Within r2SCAN, F7FrRb2Si (space group P4/mbm) is found to have an electron DOS effective mass of 0.45 m_0, an effective density of states in the conduction band at 300 K of 7.6e+18 cm⁻³, an energy separation to the next conduction band of 1.76 eV, a hole effective mass m_h* of 1.5 m_0, a m*_DOS,h of 10 m_0 and a VB effective density of states at 300 K of 8.2e+20 cm⁻³. Within r2SCAN+U, O6Sr2TaW (space group Fm-3m) is found to have an electron DOS effective mass of 1.4 m_0, an effective density of states in the conduction band at 300 K of 4e+19 cm⁻³, a spacing of the two lowest conduction bands in the spin channel of the CBM of 0.86 eV, a hole effective mass m_h* of 1.4 m_0, a m*_DOS,h of 2.9 m_0 and a VB effective density of states at 300 K of 1.3e+20 cm⁻³. Within r2SCAN, F8Na2TlY (space group Pmmm) is found to have an electron DOS effective mass of 0.92 m_0, an effective density of states in the conduction band at 300 K of 2.2e+19 cm⁻³, an energy separation to the next conduction band of 4.36 eV, a hole effective mass m_h* of 3.1 m_0, a m*_DOS,h of 3.9 m_0 and a VB effective density of states at 300 K of 1.9e+20 cm⁻³. Tl2RhF6 (space group P-3m1) was studied in r2SCAN, where its electron DOS effective mass equals 14 m_0, its effective density of states in the conduction band at 300 K equals 1.3e+21 cm⁻³, its spacing of the two lowest conduction bands in the spin channel of the CBM equals 2.08 eV, its hole effective mass m_h* equals 5.7 m_0, its m*_DOS,h equals 11 m_0 and its VB effective density of states at 300 K equals 9.3e+20 cm⁻³.